DFT results

random fcc Cu₀.₉₁₇In₀.₀₈₃ solid solution
functional: r2SCAN
average net atomic charge of Cu from Bader analysis: -0.03 e
average net atomic charge of In from Bader analysis: 0.37 e